Simulation summary

HSE run on Ti₂TaAl₃ in #164 (remark: doubtful: it includes the strain energy of another functional's geometry) finished: formation energy per atom = -0.3 eV per atom
HSE run on ZnY₃N in #221 (remark: without LO-TO splitting) finished: maximum zone-center phonon frequency (no LO-TO splitting) = 365 cm⁻¹
HSE06+D3 run on HfPtSSe₃ in #156 finished: lowest optical phonon frequency at Γ (imaginary shown as negative) = 19.02 cm⁻¹
GGA-PBEsol run on Pb₂HgSn₃S₆ in #12 (remark: doubtful) finished: mean distance to the closest neighbouring atom = 2.685 Å
PBEsol+DMFT run on ScTiO in #129 finished: largest local d moment surviving at long times in the paramagnet = 0.245 μB, largest instantaneous d-electron local moment = 1.649 μB, effective mass enhancement = 1.196
GGA-PBEsol run on RbLiCdF6 in P312 finished: bulk modulus B = 25 GPa
vdW-DF-cx run on BaCrNiAs₂ in #119, under an applied pressure of 4 GPa finished: D(E) averaged from about 0.2 eV below to about 0.2 eV above EF = 0.508 states/eV per atom, spin polarisation of the electronic states near the Fermi level = 60.34 %, maximum spin magnetic moment on a single atom = 2.237 μB
PET-OMat-S+D3(BJ) (machine-learned potential) run on ordered Hg₀.₅Cd₀.₅Se in #8 finished: V/N = 29 Å3/atom
GGA-PBEsol run on YScSb₂O₈ in #119 finished: bulk modulus B = 137 GPa
MEAM (force field) run on Mn₂Fe₂Ni in #107, +0.5% strain applied along the [001] axis finished: lowest optical phonon frequency at Γ (imaginary shown as negative) = 92.42 cm⁻¹
TASK run on K2RuO2Cl4 in I4/mmm (remark: doubtful) finished: directionally averaged hole effective mass (harmonic mean) = 2.990 m_e
AFQMC run on K2AlH5 in P4/mmm finished: cohesion energy = 2.433 eV per atom